First-principles data

| Crystal | Space group | Case | Functional | Remark | Result |
|---|---|---|---|---|---|
| reaction AlH2(EtCp)* → AlH2* + (EtCp)* on Al/Ru-terminated RuAl(110) | - | - | rev-vdW-DF2 | this method missed its lab check; close to its periodic image, so may depend on the cell's size; the barrier may be too low, as DFT didn't follow the whole path | transition-state energy relative to the gas-phase reactant -3.18 eV |
| the gas-phase protolysis TiCpCl3 + HCl → TiCl4 + CpH | - | - | transition-state theory with Eckart tunneling on ωB97M-V//ωB97X-D3(BJ) | this method missed its lab check on rates | log10 P_rxn (per collision, T = 100 °C, high-pressure limit) -26.5; log10 P_rxn (per collision, T = 200 °C, high-pressure limit) -22.0; log10 P_rxn (per collision, T = 300 °C, high-pressure limit) -18.9; log10 P_rxn (per collision, T = 400 °C, high-pressure limit) -16.8 |
| hydroxylated (0001) surface of α-Al2O3 at a bridging OH coverage of 15.3 nm⁻² | - | band of the O-H stretch of OH bonded to two Al (one mode per cell) at the reacting site after the step O-H* + Ru(EtCp)2 → O-Ru(EtCp)* + EtCpH, cell covering 1.4 square nanometres | rev-vdW-DF2 | the product may have lower forms | average length of the stretching bonds 0.972 Å |
| transition state in the aqueous cleavage of the Zr-N bond of ZrF3-NH2 (a cluster model of the oxidised surface of a nitride of Zr) by OH⁻ | - | 3 further explicit waters, etchant at 1 mol/L, hydrolysis; at this point: Zr-N breaks | ωB97M-V/SMD//B3LYP-D4 | - | Wiberg bond order (WBO) of the zirconium–nitrogen bond to the leaving group 0.07; intrinsic atomic orbital partial charge on the central zirconium atom 1.84 e; net atomic charge of the leaving N from IAO population analysis -0.84 e |
| amorphous multicomponent oxide with In, Ga and Zn cations in a mole ratio of 2:1:3 | - | O atom (neighbours Ga at 1.93 Å (which has 4 O), Zn at 1.95 Å (4 O), Zn at 2.07 Å (4 O), In at 2.38 Å (6 O)), defect-free, quenched sample 6, rearranged to a lower-energy structure, broadened by 1 eV, energy axis aligned to the experimental ZnO peak | r2SCAN with a full core hole | such values missed their lab check; a learned potential made the glass | oxygen K-edge photoabsorption onset (defined by σ reaching 0.25 Mb) 532.39 eV; center of gravity of the O K-edge absorption from 528 to 548 eV 538.15 eV; E_peak (O K-edge XAS, peak 1 of 4) 534.5 eV; E_peak (O K-edge XAS, 2nd of 4 peaks) 537.6 eV; O K-edge XANES peak position (peak 3 of 4) 544.0 eV; photon energy of the 4th of 4 absorption maxima at the oxygen K edge 547.2 eV |
| an O vacancy near the interface of amorphous Al2O3 on β-Ga2O3(-201) | - | 3.1 Å into the amorphous Al2O3 from interface 1, at a site bonded to 3 Al | HSE | one site in one model | net spin magnetic moment in charge state +2 0.00 μ_B; shortest Al–Al internuclear distance across the vacancy with defect charge q = +2 3.77 Å |
| Si vacancy close to the SiO2/strained Si0.5Ge0.5(001) interface (in-plane lattice constant of Si) | - | 4.9 Å deep in Si0.5Ge0.5 from interface 1, site coordinated by 2 Ge and 2 Si | HSE | one site in one model; a nearby site is lower; a lower state of another sort isn't counted; this method missed its lab check | E(-1/-2) − EV, with EV of Si0.5Ge0.5 0.46 eV; depth of the (-1/-2) level below the Si0.5Ge0.5 conduction band minimum 0.27 eV; -1/-2 trap level above the valence band edge of amorphous SiO2 4.44 eV; CTL (-1/-2) depth below the a-SiO2 CBM 3.03 eV |
| F-covered Si(100)-p(2×1) with all dimers doubly occupied (one F per dimer Si) | - | F atom (bonded to Si of the surface; one of 2 alike) of reacted SF6 (split into F4S (with no bond to the surface) and 2 × F (on Si)), at a coverage of 0.85/nm² | HSE06 ΔSCF on r2SCAN+rVV10 geometries | its lab check passed, but had no case like this; other products may be lower | F 1s core-level binding energy (CLBE, from the surface's pre-adsorption vacuum level, aligned to one measured peak) 692.18 eV |
| excess boron atom in a-W2N | - | model-averaged, top saddle of the lowest-energy percolating diffusion path | r²SCAN | a learned potential made the glass | B–host nearest-neighbor distance 2.02 Å; CN(B) 4.7 |
| cubic Cu | Fm-3m, No. 225 | Ni_Cu–S_Cu defect pair, 108-site supercell, pair separation 2.21 Å, lattice-site separation 2.53 Å, 4 common host neighbors | r²SCAN | - | minimum S-Cu distance 2.44 Å; off-centre shift of sulfur relative to its lattice site 0.32 Å |
| hexagonal Pd2Si | P-62m, No. 189 | tungsten substitutional on palladium, lowest-energy inequivalent site, rich limits bounded by the elemental phases or spontaneous vacancy formation, competing compounds not considered | PBEsol on r2SCAN geometries | not checked against measurements | heat of solution of bulk tungsten at the Pd-rich limit 2.44 eV; heat of solution of bulk tungsten at the Si-rich limit 1.29 eV |
| O interstitial (O_i) near the interface, m-HfO2(001) on a-SiO2 | - | on the a-SiO2 side, 5.5 Å from interface 1, bonds: 1 O at charge +2, 2 Si at charge -2 | TASK | one site in one model; a metastable level in HSE06; the defect moves or rebonds away from this site; its depth differs with its charge; the same calculation in HSE06 missed its lab check | +1/0 transition energy with respect to the valence-band top of monoclinic HfO2 0.83 eV |
| gaseous SnH2(PMe3) | - | name: dihydrido(trimethylphosphine)tin | binary-encounter-Bethe (BEB) theory on Hartree-Fock orbitals with an ωB97M-V threshold | this method missed its lab check | peak total electron-impact ionisation cross-section 17.6 Å² |
| the reaction MoF6* → MoF5* + F* on Mo(110) precovered with 10.7 CO per nm² | - | 1.12 nm² cell | rev-vdW-DF2 | this method missed its lab check on clean surfaces' barriers; it binds differently on the clean surface; the clean surface's value is doubtful | transition-state energy relative to that on the clean surface, both referenced to the gas phase 2.02 eV |
| H-covered Ru(10-10) at a coverage of 2.2 H atoms/nm², starting from the clean surface | - | simulation cell with a 0.92 nm² cross-section parallel to the surface | r2SCAN+rVV10 | its electronic state is in doubt; r2SCAN+rVV10's magnetism here may be an artefact | mean atoms-in-molecules (AIM) charge by Bader partitioning for added H with Ru coordination number 2 -0.27 e; average H-Ru distance for added H with 2 bonded Ru neighbors 1.807 Å |
| elementary step Rh(acac)2* → Rh(CH3C(O)CHC(CH2)O)(acac)* + H* over Rh(100) | - | acac: acetylacetonate | r2SCAN+rVV10//rev-vdW-DF2 | the same calculation in rev-vdW-DF2 missed its lab check | reaction barrier measured from the adsorbed reactant 0.32 eV |
| Si3N4/GaN system (polar GaN orientations) | - | Ga atom (bonded to 3 N at 1.92 to 1.93 Å; 2.0 Å from the defect's centre; 5.9 Å into the GaN from the interface at the Ga face (0001) of GaN) at an N vacancy (charge +1; 6.0 Å into the GaN from the interface at the N face (000-1) of GaN) in a stack | r2SCAN ΔSCF on HSE06 geometries | atoms' shifts narrowly missed their lab check; one small model of the interface | Ga 2p core-level shift relative to the mean binding energy inside defect-free GaN 0.57 eV |
| antipolar Pbca phase of HfO2 with La substituted on 12.5% of the cation sites and 3.12% of the O sites vacant for charge compensation | - | epitaxially strained to the (001) plane of the polar phase at 0% biaxial strain, in its own lowest-energy orientation, single Hf28La4O62 SQS | GGA-PBEsol | not checked against measurements | total energy relative to the ferroelectric orthorhombic (Pca2_1) film 0.5 meV per formula unit |
| the aqueous oxidation of the Si-H bond of SiH-H on an edge of a ten-atom cage cut from silicon and capped with H, as on a (100) face (a cluster model of silicon) by ClO⁻ | - | 3 further explicit waters, etchant at 1 mol/L, multistep oxidation | LC-ωPBE-D3(BJ)/SMD//B3LYP-D4 | this method missed its lab check | relative Gibbs energy of the pre-reactive complex (25 °C, separated reactants as zero) 40.8 kJ mol⁻¹; free energy of the adduct intermediate relative to the isolated reactants at 25 °C 53.4 kJ mol⁻¹; ΔG of TS2 relative to the separated reactants (H–O formation, Si–H and O–Cl cleavage, 25 °C) 123.7 kJ mol⁻¹; ΔG(separated reactants → product complex) at 25 °C -362.9 kJ mol⁻¹ |
| amorphous In-Ga mixed oxide with a molar In-to-Ga ratio of 2:1 | - | Ga atom (bonded to 4 O at 1.81 to 1.88 Å), non-defective cell, melt-quench realization 7 | r2SCAN with semicore states | such values missed their lab check; a learned potential made the glass | ⁷¹Ga QCC (C_Q) 14.7 MHz |
| surface reaction TaCl(a) → Ta(a) + Cl(a) over Si-terminated TaSi2(10-12) precovered by Si at 15.7 per nm² | - | 1.53 nm² of surface per periodic cell | RPBE//rev-vdW-DF2 | an adsorbed state may be short-lived; the layer has a lower arrangement that the search missed; the surface itself rearranges; the layer rearranges into a higher form than its reference, and a lower one may exist; the layer is metastable; only an estimate, as no saddle converged; the top lies below the separated reactants or products | reaction barrier measured from the adsorbed reactant 0.71 eV |
| 4H-SiC | - | defect pair of a chlorine substitutional on carbon and a boron substitutional on carbon, 4H crystal, complex on hexagonal (h) and cubic (k) carbon sites, Q = +1, electron spin 1/2, roughly Cs geometry | r2SCAN on HSE06 geometries | - | net unpaired spin on all boron atoms combined 0.00 electrons; net unpaired spin on all carbon atoms combined 0.30 electrons; net unpaired spin on all chlorine atoms combined 0.01 electrons; net unpaired spin on all silicon atoms combined 0.69 electrons |
| RuSi | Pm-3m | Li migration by the vacancy mechanism, on Ru's site, paired with a vacancy of Ru | PBEsol on r2SCAN geometries | the same calculation in r2SCAN missed its lab check; an upper bound; sensitive to the numerical settings | diffusion activation energy at constant vacancy concentration 3.72 eV |
| amorphous In-Zn mixed oxide with a molar In-to-Zn ratio of 5:1 | - | H atom (of a hydroxyl; nearest O at 1.009 and 1.62 Å; its O has Zn at 1.96 Å (which has 4 O), In at 2.21 Å (6 O), In at 2.39 Å (6 O)) at interstitial H (charge +1; as a hydroxyl; nearest metals Zn at 2.4 Å, In at 2.6 Å, In at 2.7 Å, In at 2.8 Å and Zn at 2.8 Å) | LAK on r2SCAN geometries | such values missed their lab check, which had only other elements; a learned potential made the glass | ²H quadrupole coupling constant C_Q 0.168 MHz; asymmetry parameter η of the electric field gradient tensor 0.02 |